## ZrS₂/Ga₂Se₃ heterobilayer with polar α-In₂Se₃-type Ga₂Se₃, 1×1-on-1×1 interface, polar layer strained to the common lattice, its dipole oriented away from the ZrS₂ adjoining its hexacoordinate side
rev-vdW-DF2 results
remark: not checked against measurements
valence band maximum relative to the vacuum above: -5.892 eV
conduction band minimum relative to the vacuum above: -5.527 eV

## α-cristobalite SiO2(101) with 4.9 single silanols per nm², reaction O-TaCl4* + Si2H6 → O-TaHCl3* + SiH2(SiH3)Cl (ligand swap with a co-reactant; following O-H* + TaCl5 → O-TaCl4* + HCl; the grafted Ta is bonded to one O and one OH of the surface), 1.63 nm² cell
transition-state theory on ωB97M-V//r2SCAN+rVV10 results
remark: not checked against measurements
log10 of the rate constant of crossing the barrier in s⁻¹ (from the adsorbed state, 300 °C): 2.0
log10 of the rate constant of crossing the barrier in s⁻¹ (from the adsorbed state, 400 °C): 3.5

## interstitial H atom in the vicinity of the a-HfO₂/a-In₃GaZn₂O₈ interface, site in a-In₃GaZn₂O₈ at 6.3 Å from interface no. 1, bound to 1 O in the +1 state and to 2 In in the -1 state
HSE06 results
remark: one site in one model; a metastable level; its depth differs with its charge; this method missed its lab check
transition level above valence band of amorphous In3GaZn2O8 (0/-1): 1.24 eV
transition level below conduction band of amorphous In3GaZn2O8 (0/-1): 1.02 eV
transition level above valence band of amorphous HfO2 (0/-1): 1.41 eV
transition level below conduction band of amorphous HfO2 (0/-1): 4.15 eV

## 3C-silicon carbide in F-43m, cubic, B at the Si position next to H at an interstitial site, ground-state configuration in each charge state
r2SCAN results
remark: not checked against measurements
lowest principal value of the elastic dipole (positive if it expands the crystal) (charge 0): -8.0 eV
middle principal value of the elastic dipole (positive if it expands the crystal) (charge 0): -8.0 eV
highest principal value of the elastic dipole (positive if it expands the crystal) (charge 0): 10.3 eV

## β-Si₃N₄(0001) covered with NH₂ (6.0 nm⁻²) and NH (6.0 nm⁻²), band of the symmetric N-H stretch of NH2 bonded to Si (2 modes per cell) at the reacting site after the step N-H* + Hf(NMe2)4 → N-Hf(NMe2)3* + HNMe2, A_cell = 1.5 nm²
PBEsol results
remark: not checked against measurements; the product may have lower forms
infrared intensity (per cell, field normal to the surface): 8.4 km/mol

## iridium in Fm-3m, cubic, migration of the H interstitial, rate-limiting transition state for 3D diffusion, H adjacent to 3 Ir
r2SCAN results
remark: rough, from a coarse k-mesh
relaxation volume: 3.9 Å³

## Rh8Zn5B4 in Cmmm, r2SCAN structure, axes c < a < b
r2SCAN results
mean Fermi velocity: 5.89 ×10⁵ m/s

## the product complex of the gas-phase ligand exchange WOF4 + Zn(C2H5)2 → WO(C2H5)F3 + Zn(C2H5)F, singlet
ωB97X-D3(BJ) results
Zn-F distance (bond that the reaction forms): 1.90 Å
Zn-F Mayer bond order (bond that the reaction forms): 0.46